{"compound": "aqueous [Ni(C3H4N2)2(OH)(H2O)3]⁺", "system": "octahedral, triplet, ligand bound by 2 ring N, protonated at ring N ×2; ligand, in any protonation state: pyrazole", "method": "ωB97M-V/SMD//B3LYP-D4 with no outer waters", "IAO net charge q(Ni) [e]": 1.35, "mean intrinsic atomic orbital charge per pyrazole ligand [e]": 0.07, "average H2O ligand charge (IAO) [e]": 0.08, "IAO partial charge of the OH ligand [e]": -0.72, "partial charge on the most positive H atom from intrinsic atomic orbital analysis [e]": 0.429, "Nα − Nβ on Ni": 1.74}